First-principles data

Q: What does r²SCAN give for calcium aluminum oxide (Ca6Al2O) (space group C2/m)?
A: The energy above hull is 51 meV/atom, the cohesive energy is 3.32 eV/atom, the states at Fermi level is 0.12 per eV per atom and the unenhanced Sommerfeld coefficient is 2.52 mJ/(mol K²).

Task: estimate the r²SCAN result for Li2YAtO6 (space group R-3).
Answer: energy above hull 62 meV/atom

Task: estimate the r²SCAN result for MgIn7 intermetallic (space group Fm-3m).
Answer: energy above hull 20 meV/atom

Task: estimate the r²SCAN result for rubidium nickel hydride (Rb3NiH5) (space group P4/mbm).
Answer: energy above hull 17 meV/atom